Computed values

1. Te2Zr3 (I4/mmm): r2SCAN+D4 shear modulus 34 GPa, modulus of elasticity in tension 82 GPa
2. diplatinum silicide (I4/mmm): GGA-PBEsol shear modulus 76 GPa, modulus of elasticity in tension 205 GPa
3. Pd8Te (I4/mmm): r²SCAN shear modulus 30 GPa, modulus of elasticity in tension 86 GPa
4. AlZr3N2 (P63/mmc): r²SCAN shear modulus 123 GPa, modulus of elasticity in tension 300 GPa